DFT-HSE06 predicts that tetragonal KLaHf2O6 (space group P4/mmm) (at the lattice parameters of KLaTi2O6) has a calculated band gap of 5.20 eV. PET-OMat-S (machine-learned potential) gives hexagonal Mg2NiAl3 (space group P6_3/mmc) a bulk modulus of 79 GPa. DFT-r2SCAN gives hexagonal Mg2ZnTe3 (space group P6_3/mcm) an energy of formation of -0.81 eV per atom. MACE-MPA-0+D3(BJ) (machine-learned potential) gives monoclinic In3AsS3 (space group Cm) (+4.5% uniaxial deformation along [001]) an energy relative to the unstrained cell of 7.160 meV/atom and a uniaxial stress, positive in tension of 1.817 GPa. WC gives cubic In4PTe3 (space group Pm-3m) a density of states within about 0.4 eV of the Fermi level of 0.338 states/eV per atom. PET-MAD-S 1.6 (machine-learned potential) predicts that triclinic SrYF5 (space group P-1) has a volume of 16.8 Å³ per atom. PET-MAD-S 1.6 (machine-learned potential) gives cubic Zn6Ag2B (space group Fm-3m) an energy of formation of 0.16 eV per atom. rVV10 predicts that rhombohedral MgZnAsI (space group R-3m) has a lowest optical phonon at the zone centre (negative if imaginary) of 26.77 cm⁻¹. BEEF-vdW gives BaSrMnTeO6 (space group F-43m) (remark: not the ground state) an energy of formation of -2.11 eV per atom. DFT-r2SCAN gives NbNi3 (space group Pmmn) (-1.6% biaxial strain in the (010) plane) a longest distance from Nb to its first shell of neighbours of 2.585 Å and a strain normal to the (010) plane of 1.358 %. DFT-PBEsol predicts that orthorhombic ordered Ba0.5Sr0.5PtGe3 (space group Amm2) (-1.5% uniaxial deformation along [001]) has a density of states within about 0.2 eV of the Fermi level of 0.321 states/eV per atom, an energy relative to the unstrained cell of 1.514 meV/atom and a uniaxial stress, positive in tension of -1.600 GPa. DFT-r2SCAN gives tetragonal YCuOTe (space group P4/nmm) (remark: doubtful) a hole mass (harmonic mean over directions) of 0.470 m_e. DFT-PBEsol gives TaNb2Au6In3 (space group Cmmm) a density of states within about 0.4 eV of the Fermi level of 0.443 states/eV per atom, a shear modulus (Hill average) of 35.59 GPa, a Young's modulus (Hill average) of 98.61 GPa, a Poisson's ratio (Hill average) of 0.385, a longitudinal speed of sound in a polycrystal of 3.629 km/s and a transverse speed of sound in a polycrystal of 1.568 km/s. DD-r2SCANH predicts that half-Heusler TiIrAs has a calculated smallest direct gap of 1.537 eV. DFT (LDA) predicts that cubic CaMnCr4Se8 (space group F-43m) (+1% uniaxial deformation along [111]) has a largest spin moment on one atom of 4.654 μB. WC predicts that orthorhombic AgGaSSe (space group I2_12_12_1) has a lowest optical phonon at the zone centre (negative if imaginary) of 17.24 cm⁻¹. DFT-PBEsol gives half-Heusler TaIrGe a bulk modulus of 216 GPa. PET-OMAD-S (machine-learned potential) predicts that RuB (space group P-6m2) (+2.4% biaxial strain in the (11-20) plane) has a lowest optical phonon at the zone centre (negative if imaginary) of 487.4 cm⁻¹. DFT-HSE06 gives rhombohedral BaSr2In3Sn3H3 (space group R3) an energy of formation of -0.46 eV per atom. DFT-HSE06 gives orthorhombic ordered Sc0.6In0.2Ga0.2N (space group Imm2) a calculated band gap of 2.27 eV. DFT-PBEsol predicts that orthorhombic Cu2CdSiS4 (space group Pmn2_1) (pressurized to 5 GPa) (remark: doubtful) has a static permittivity of 9.9. r2SCAN+D4 predicts that rhombohedral ordered ZnIn1.5Ga0.5O4 (space group R-3m) has an energy of formation of -1.84 eV per atom. DFT-HSE06 predicts that monoclinic ordered SiS0.5Se1.5 (space group C2) has a calculated smallest direct gap of 3.551 eV. PET-OMat-S (machine-learned potential) predicts that tetragonal Rh2Cd3AuZn6 (space group I4mm) has an energy of formation of -0.16 eV per atom.